| Crystal | System | Functional | Remark | Energy relative to the polar Pca21 film [meV per formula unit] |
|---|---|---|---|---|
| P21/c HfO2 | pinned to the (011) surface mesh of the polar phase at +2% biaxial strain, own lowest-energy film orientation | r²SCAN+rVV10 | not checked against measurements | 27.6 |